Within PBE, Cd7S2Se5 (Immm) (Immm chemical order, 43% hetero-pairs) is found to have a formation energy of -0.47 eV per atom.
Within PBE, Ta3Mn3Al2 (R3m) (remark: doubtful) is found to have a density of states within about 0.2 eV of the Fermi level of 0.878 states/eV per atom, a spin polarisation near the Fermi level of -15.80 % and a largest spin moment on one atom of 1.736 μB.
Within PBEsol, TaTi3Si4 (Pmmm) is found to have a lattice constant a of 3.552 Å, a lattice constant b of 4.332 Å, a lattice constant c of 7.541 Å, a density of 6.252 g/cm³, a mean distance to the nearest neighbour of 2.582 Å and a shortest distance from Si to its first shell of neighbours of 2.564 Å.
Within LDA, fluorite-type Al2Cu (Fm-3m) (remark: without LO-TO splitting) is found to have a highest zone-center phonon frequency of 294 cm⁻¹.